γ-TiAl, +2.4% biaxial strain in the (100) plane, other dimensions held by MACE-MPA-0 (machine-learned potential) (remark: without LO-TO splitting) → maximum zone-center phonon frequency (no LO-TO splitting) 236 cm-1
CdI2-type PtSe2 by rev-vdW-DF2 → formation energy -0.4 eV/atom